Computed values

When a polar o-phase (Pca21) ZrO2 (011) film with 8 layers of metal ions and vacuum on both sides (P_s along c, 1 × (Cl⁻ on the + face, H⁺ on the − face) adsorbed per cell of area 38 Å²) is calculated with r2SCAN+rVV10 (remark: not checked against measurements), the cation interlayer relaxation Δd_7,8 vs. bulk (counted from the P+ surface) is -9.8 %.

When a polar o-phase (Pca21) HfO2 (011) film with 8 layers of metal ions and vacuum on both sides (top and bottom surfaces each with 3 adsorbed NH3 per 37 Å² cell, polar direction c) is calculated with r2SCAN+rVV10 (remark: not checked against measurements), the cation interlayer relaxation Δd_7,8 vs. bulk (counted from the P+ surface) is -5.3 %.